Calculated properties

We ran PBEsol on HSE06 geometries on a substitutional W impurity at the Hf site adjacent to a substitutional Mg impurity at the Hf site in HfZrO4 in Pc (polar orthorhombic phase, Hf and Zr in alternate (001) planes, charge -2, spin 1, about C1 symmetry, nucleus: W with 7 O at 2.02 to 2.29 Å, part of the defect and with the most spin) (remark: transition-metal guests' couplings missed their lab check; much of the isotropic part may be the PAW potential's error; the PAW potential made test molecules' isotropic parts too large; the orbital term is left out, and may be large; the isotropic part lacks core polarization) and found that its ¹⁸³W Fermi contact coupling a_iso is -111 MHz.